- transition state for diffusion of C into the Si-terminated C49-TiSi2(021) surface, axes a < c < b, 1.2 C atoms/nm², between its most stable site up to 2.37 Å deep and that 2.37 to 4.73 Å deep: rev-vdW-DF2 (remark: the real surface would probably be partly covered by its own adatoms) maximum host-atom displacement 0.48 Å, host deformation energy 1.06 eV
- H absorbed at a subsurface interstitial site of the Mo/Si-terminated tetragonal MoSi2(110) surface, H adlayer at 9.3 at./nm² (5 at./cell), most weakly held atom buried at its energetically preferred site no more than 2.15 Å down, rest of the layer still on the surface: rev-vdW-DF2 maximum host displacement Δr_max due to all H atoms in the cell 0.54 Å, elastic energy stored in the cell's host lattice by all its hydrogen atoms 0.68 eV
- interstitial F in the subsurface of Si-terminated PtSi(011), lattice setting b < a < c, 1.3 × 10¹⁴ F atoms/cm², most stable site at depth ≤ 2.37 Å: rev-vdW-DF2 maximum host-atom displacement 1.01 Å, host deformation energy 1.17 eV
- transition state for diffusion of O into the N-terminated ε-TaN(10-11) surface, between the most stable adsorbed and absorbed (≤ 2.15 Å deep) states of O, at 1.2 atoms/nm²: rev-vdW-DF2 maximum host-atom displacement 0.32 Å, host deformation energy 1.22 eV